Compound; Symmetry; Case; Theory; Enthalpy of formation [eV/atom]
Al0.5Sc0.5F3; R-3c; disordered solid solution; r2SCAN meta-GGA; -4.0
TlAcI; P-3m1; -; r²SCAN+rVV10; -1.1